Q: What does HSE06 give for gold niobium telluride (Au3NbTe4) (P-43m) ((110)-plane biaxial strain: -3%, cell clamped out of plane)?
A: The calculated E_gap is 1.42 eV.

Task: estimate the LDA result for GaB2N2As (P3m1).
Answer: enthalpy of formation -0.28 eV atom⁻¹

Q: What does HISS give for barium iron cobalt oxide (Ba4FeCoO6) (C2/m) (remark: doubtful)?
A: The direction-averaged hole mass mh (harmonic mean) is 1.080 m₀.

Task: estimate the SCAN+rVV10 result for ordered Sn0.5Ge0.125Si0.375 (R3m) (remark: doubtful: it includes the strain energy of another functional's geometry).
Answer: enthalpy of formation 0.20 eV atom⁻¹